With HSE06 hybrid DFT, we obtain for Ge3Si11 (R3m) (+0.8% uniaxial strain along [1-100]) a volume of 20.7 Å³ per atom.
With r²SCAN+D3(BJ), we obtain for ordered InGaTe0.5Se2.5 (Cm) a volume of 26.8 Å³ per atom.
With HSE06 hybrid DFT, we obtain for SnGeSi2O8 (Cmmm) a theoretical lowest direct bandgap of 4.667 eV.
With DFT-LDA, we obtain for CdSiN2 (I-42d) (-2.4% biaxial strain in the (001) plane) a theoretical lowest direct bandgap of 2.553 eV.
Calculations on Ga2AlAs3 (I-4m2) (+1% biaxial strain in the (001) plane) with PBEsol+D3(BJ) yield an elastic strain energy of 1.556 meV per atom and an average in-plane stress (tensile positive) of 1.095 GPa.
Calculations on Cs2BiOF5 (I4mm) with G0W0+BSE yield an Eb (lowest direct exciton) of 3.342 eV.
Calculations on double perovskite Sr2AlTaO6 (Fm-3m) (+3% biaxial strain in the (110) plane, other dimensions held) with PET-OMat-S+D3(BJ) (machine-learned potential) yield an elastic strain energy of 26.49 meV per atom and an average in-plane stress (tensile positive) of 11.03 GPa.
Calculations on ordered Cs3Au2Br0.5Cl0.5 (I4/mmm) with rMS-RPBEl yield an E_f of -0.75 eV per atom.
Calculations on LaScSe2O2 (Aea2) with r2SCAN meta-GGA (remark: doubtful) yield a hole effective mass mh* harmonically averaged over directions of 0.533 mₑ.
With HSE06 hybrid DFT, we obtain for Cs2MoO2S2 (C2/c) (-2.4% biaxial strain in the (001) plane) a theoretical band gap Eg of 3.13 eV.
Calculations on TiSSe (P3m1) with rVV10 yield a DOS near EF (about ±0.2 eV) of 0.286 states/eV per atom.
Calculations on MgLa2SiO6 (R-3) (on the lattice of MgY2SiO6) with rev-vdW-DF2 yield a theoretical band gap Eg of 3.92 eV.